- Ga$_3$InNSb$_3$ (No. 8): PBEsol formation energy from the elements 0.16 eV per atom
- ordered Cs$_{0.5}$K$_{0.5}$CaAs (No. 99): PET-OMAD-S+D3(BJ) (machine-learned potential) formation energy from the elements -0.89 eV per atom
- BaPbF6 (R-3m): PBEsol formation energy from the elements -2.71 eV per atom
- BPtRh$_2$Sc (No. 123): MS0 formation energy from the elements -0.83 eV per atom
- P$_2$VW (No. 164): RPA@r2SCAN formation energy from the elements -0.64 eV per atom
- CdSeSnTe (No. 26): rVV10 formation energy from the elements -0.35 eV per atom
- Ti3Pd (Pm-3n): MACE-MPA-0 (machine-learned potential) formation energy from the elements -0.35 eV per atom
- AlCoHfRu (No. 216): OFR2 formation energy from the elements -0.69 eV per atom
- CaIn$_3$Zn (No. 107): r²SCAN formation energy from the elements -0.34 eV per atom
- BiOS$_2$Sb (No. 46): SevenNet-0 (machine-learned potential) formation energy from the elements -0.57 eV per atom
- Cs2Pt3Se4 (Fmmm): MACE-MPA-0 (machine-learned potential) formation energy from the elements -0.74 eV per atom
- AgAuSn (No. 107): optB88-vdW formation energy from the elements 0.02 eV per atom
- MgPt$_2$W (No. 123): HSE06 (remark: doubtful: it includes the strain energy of another functional's geometry) formation energy from the elements -0.56 eV per atom
- ordered PbS$_{0.8}$Se$_{0.2}$ (No. 160): r²SCAN formation energy from the elements -0.57 eV per atom
- Cu5Sb (C2/m): PET-MAD-S 1.6 (machine-learned potential) formation energy from the elements 0.10 eV per atom
- LuOsSi$_3$ (No. 107): optB86b-vdW formation energy from the elements -0.50 eV per atom
- Ba$_2$CoIn (No. 160): HSE06 formation energy from the elements 0.24 eV per atom
- BrS$_4$Sb$_2$Sc (No. 12): SevenNet-l3i5 (machine-learned potential) formation energy from the elements -0.84 eV per atom
- ordered YOI$_{0.75}$Br$_{0.25}$ (No. 8): BEEF-vdW formation energy from the elements -2.93 eV per atom
- Cd$_2$K$_2$S$_4$Sr (No. 12): r²SCAN formation energy from the elements -1.39 eV per atom
- ordered Ba$_{0.5}$Sr$_{0.5}$Ga$_2$ (No. 216): MS-PBEl formation energy from the elements -0.38 eV per atom
- InOSr$_3$ (No. 221): LDA formation energy from the elements -1.60 eV per atom
- Sr2CuCoSi2 (P-4m2): r2SCAN+rVV10 formation energy from the elements -0.34 eV per atom
- AuCs$_2$P (No. 63): PBEsol formation energy from the elements -0.47 eV per atom